With DFT-r2SCAN, we obtain for hexagonal La-Rh-In compound La<sub>3</sub>Rh<sub>2</sub>In<sub>3</sub> in P-62m a formation enthalpy of -0.72 eV/atom.
With r2SCAN+rVV10, we obtain for the hexagonal yttrium nickel gallium silicide Y<sub>3</sub>NiGa<sub>3</sub>Si<sub>2</sub> (10-10) surface in P-62m (17.6 Å film) a calculated energy gap of 0.00 eV.
With DFT-PBEsol, we obtain for tetragonal Sc-Pt-In compound ScPt<sub>2</sub>In in P4/mmm an elastic stiffness constant C<sub>13</sub> of 119.0 GPa, an elastic stiffness constant C<sub>33</sub> of 254.8 GPa, an elastic stiffness constant C<sub>44</sub> of 60.54 GPa and a VRH Poisson's ratio of 0.359.
Calculations on the (11-20) surface of InGa4AsSb4 in R3m (4.3 Å film) with DFT-PBEsol yield a calculated energy gap of 1.07 eV.
With optB88-vdW, we obtain for a (10-10)-oriented film of Rh-In-Sn compound Rh<sub>2</sub>In<sub>2</sub>Sn (about 8 Å thick (on the ordered crystal's own axes), with Ga for the outermost In) a calculated energy gap of 0.00 eV.
With DFT-r2SCAN, we obtain for the (110) surface of MnRu2Sn in Fm-3m (4.3 Å film) (remark: not the ground state; doubtful) an average nearest-neighbor distance of 2.623 Å, a slab thickness between the outermost nuclei of 3.039 Å and a shortest nearest-neighbor distance of 2.571 Å.
Calculations on a neutral Se vacancy (next to 1 Ag) in CaLaAgSe3 in P21/m (24-atom cell, from the pure elements) with SCAN+rVV10 (remark: doubtful: it includes the strain energy of another functional's geometry) yield a formation enthalpy of 3.48 eV.
Calculations on orthorhombic AlNb<sub>6</sub>Si<sub>2</sub>C<sub>3</sub> in Cmcm with r2SCAN+rVV10 (remark: doubtful: the average over energy may be far from the value at the Fermi level itself, and can even change the other way) yield an electronic density of states near the Fermi level (within about 0.4 eV) of 0.373 states/eV per atom.